{"formula": "GaAs", "case": "Ir_Ga, neutral defects at 1e20 cm⁻³", "xc": "r²SCAN + T-matrix and Boltzmann transport", "remark": "this method missed its lab check; rough, as its electronic state depends on the k-points; rough, as its distortion may be an artifact of one k-point", "phonon thermal conductivity at 300 K with the defect's mass mismatch but unchanged force constants [W/m·K]": 26.1, "phonon thermal conductivity at 300 K with defect-induced force-constant changes but no mass difference [W/m·K]": 16.5}